pristine Rh(111), surface Rh atom (bonded to 9 Rh, and to C of the adsorbate; 0.1 Å above the adsorbate-free surface's top heavy atom; one of 3 alike) beside intact adsorbed CF, 1.01 nm⁻² coverage by r2SCAN on r2SCAN+rVV10 geometries → atoms-in-molecules (AIM) charge on Rh in the ground state 0.06 e, Bader charge on Rh in the core-hole state, including the charge of the hole -0.07 e